| Compound | Symmetry | Case | Functional | Density of states within about 0.4 eV of the Fermi level [states/eV per atom] | Energy relative to the unstrained cell [meV/atom] | Mean in-plane stress, positive in tension [GPa] |
|---|---|---|---|---|---|---|
| ZrB12 | Fm-3m | +1.2% biaxial strain in the (111) plane | HSE06 | 0.087 | 4.473 | 7.599 |